double perovskite Sr2CrReO6 (I4/m): calculated and measured properties

### Net moment
| source | value | notes |
|---|---|---|
| expt. | 0.086 μB | saturation moment per atom, double perovskite, 4.2 K, at 5 T, 76.7% B-site order |
| r2SCAN | 0.1 μB/atom | calculated |
| r2SCAN+rVV10 | 0.1 μB/atom | calculated |
| r2SCAN+U | 0.1 μB/atom | calculated |